Computed values

| Compound | Space group | System | experiment | Theory | WF [eV] |
|---|---|---|---|---|---|
| TiGeSi(110) surface | C2/c, #15 | film thickness 7.6 Å | - | PBE | 3.4 |
| hcp Tc(10-10) surface | - | film thickness 11.8 Å | Tc (P63/mmc): work function = 4.88 eV (polycrystal) | vdW-DF | 4.1 |